Simulation summary

Within r2SCAN, the 13 O atoms (those within 4 Å of the defect) at an O vacancy with one H 2.2 Å away (charge -1; as H on metal; the missing O was bonded to 1 In and 3 Zn; the metals nearest to the vacant site are Zn at 1.5 Å, In at 1.9 Å, Zn at 2.4 Å, Zn at 2.5 Å and Zn at 3.7 Å) in a-InGaZnO (In:Ga:Zn = 2:1:2) (remark: not checked against measurements; a learned potential made the glass; metals trap two of the electrons, and in HSE06 such forms are almost never as stable as charge +1; without the cell's charged background, about 0.2 eV higher per unit of positive charge) is found to have a mean O 1s ΔBE (initial state, same atoms, defective minus defect-free) of -0.02 eV.